formula	symmetry	theory	result
Hf₃SnO₈	P4̄3m	DFT-PBEsol	arithmetic mean of the Voigt and Reuss shear moduli 61.05 GPa; polycrystalline Young's modulus (Hill) 168.7 GPa; stiffness matrix element C44 35.94 GPa; Poisson's ratio (Voigt–Reuss–Hill average) 0.382; longitudinal sound speed in the polycrystalline material 5.689 km s⁻¹; Debye temperature (elastic) 376.4 K
Ni₆Zn₈Ga	R3̄	HSE12s	density of electronic states g(E) within roughly 0.4 eV on either side of the Fermi level 0.355 states/eV per atom